With PET-MAD-S 1.6 (machine-learned potential), we obtain for the (010) surface of scandium aluminum germanide ScAlGe (No. 63) (4.9-Å-thick slab) a surface energy γ of 1.36 J m⁻².

Calculations on the lanthanum nickel titanium oxide La2NiTiO6 (No. 148) with DFT (r2SCAN) (remark: not the ground state) yield a ΔHf of -3.20 eV/atom.

Calculations on a thin film exposing the (100) face of Fe2RhAu intermetallic (approximately 8 Å in thickness, {110}-oriented with respect to the parent tetragonal axes) with PBEsol+DMFT yield a highest long-lived on-site d-electron moment in the paramagnetic (PM) phase of 2.811 μB and a maximum short-time (τ = 0) d-shell moment of 2.944 μB.

With DFT (r2SCAN), we obtain for Co substituting for Pt (site 5 of 5) in Pt7Cu5 (Pmm2) (4.76% Co) an average DOS within approximately ±0.4 eV of the Fermi level of 0.663 states/eV per atom, an electron spin polarization in an energy window around EF of -5.91 % and a largest local magnetic moment (spin contribution) of 2.265 μB.